Task: estimate the r2SCAN result for ordered W₀.₈₁₂₅Mo₀.₁₈₇₅ in Amm2, #38.
Answer: real part of the dielectric function at 633 nm 6.6 and ε″(633 nm) 27

Task: estimate the r2SCAN result for Zr₂FeZn₃ in R-3m, #166.
Answer: real part of the dielectric function at 633 nm -4.9 and ε″(633 nm) 20

Task: estimate the r2SCAN result for Sc₂MgAg₃ in P4/mmm, #123.
Answer: real part of the dielectric function at 633 nm -3.6 and ε″(633 nm) 11

Task: estimate the r2SCAN result for Ni₈AlP₂ in Immm, #71.
Answer: real part of the dielectric function at 633 nm -7.1 and ε″(633 nm) 18

Q: What does r2SCAN give for Ba₃Nb₂O₇ in I4/mmm, #139?
A: The real part of the dielectric function at 633 nm is 0.07 and the ε″(633 nm) is 0.34.

Q: What does r2SCAN+rVV10 give for ordered Sr₀.₅Ca₀.₅Sb₂ in Pm, #6?
A: The real part of the dielectric function at 633 nm is 12 and the ε″(633 nm) is 22.

Task: estimate the r2SCAN result for half-Heusler MnPtSn in F-43m.
Answer: real part of the dielectric function at 633 nm -0.43 and ε″(633 nm) 3.9

Task: estimate the r2SCAN result for Ti₄CAs₂P in P-3m1, #164.
Answer: real part of the dielectric function at 633 nm 0.49 and ε″(633 nm) 19

Task: estimate the r2SCAN result for La₈PdGa₂ in C2/m, #12.
Answer: real part of the dielectric function at 633 nm -8.1 and ε″(633 nm) 25

Task: estimate the r2SCAN+rVV10 result for Co₃PtSe₈ in C2/m, #12.
Answer: real part of the dielectric function at 633 nm 4.7 and ε″(633 nm) 16

Task: estimate the r2SCAN result for NbCo₅ in F-43m, #216.
Answer: real part of the dielectric function at 633 nm -2.3 and ε″(633 nm) 23

Q: What does r2SCAN give for La₅PdSn₂ in Pbam, #55?
A: The real part of the dielectric function at 633 nm is -0.13 and the ε″(633 nm) is 16.

Q: What does r2SCAN give for BaIrInSn in R3m?
A: The real part of the dielectric function at 633 nm is -6.7 and the ε″(633 nm) is 12.

Q: What does r2SCAN give for PdCuAu in Cmcm?
A: The real part of the dielectric function at 633 nm is -7.7 and the ε″(633 nm) is 17.

Task: estimate the r2SCAN result for Au₄GaSn in Cmc2₁, #36.
Answer: real part of the dielectric function at 633 nm -24 and ε″(633 nm) 18

Q: What does r2SCAN give for V5AlC2 in Immm?
A: The real part of the dielectric function at 633 nm is 2.5 and the ε″(633 nm) is 24.